| Compound | Case | Theory | Remark | ¹⁷O quadrupole coupling constant (C_Q) [MHz] | Quadrupole asymmetry parameter η |
|---|---|---|---|---|---|
| low-density amorphous InGaZnO₄ (5.53 g/cm³) | O atom (bonded to 2 In and 2 Ga; 3.02 Å from the defect) at an O vacancy (charge 0; the missing O was bonded to 1 In and 2 Ga; nearest metals Ga at 1.5 Å, In at 1.7 Å, Ga at 2.5 Å, Zn at 3.3 Å and In at 3.4 Å) | r2SCAN meta-GGA | such values missed their lab check; a learned potential made the glass | -1.49 | 0.80 |